DFT results

B2IrN2RhY2 [P-4m2] by r2SCAN → shear modulus G 102 GPa, Young's modulus of elasticity 263 GPa, Poisson's ratio ν 0.29, ρ_calc 8.48 g/cm^3, K 209 GPa, AU 0.24
AlCuOTe [P4/nmm] by r2SCAN → fractional change in magnetic moment per fractional change in volume 2.08, K 68.2 GPa
Ir2Mg8Pt [Immm] by r2SCAN → average volume per atom 17.6 Å^3/atom
La2ZnSi3 [Fmmm] by r2SCAN → imaginary part of the dielectric constant due to interband transitions at 0.5 eV 60, imaginary part of the dielectric constant due to interband transitions at 0.75 eV 45, imaginary part of the dielectric constant due to interband transitions at 1 eV 33, imaginary part of the dielectric constant due to interband transitions at 1.25 eV 28, imaginary part of the dielectric constant due to interband transitions at 1.5 eV 26, imaginary part of the dielectric constant due to interband transitions at 2 eV 13